DFT results

* BaBr₂F in Cmce: HSE06 calculated bandgap energy 3.20 eV
* YNiRh2Si2 in Imma: r²SCAN+rVV10 calculated bandgap energy 0.00 eV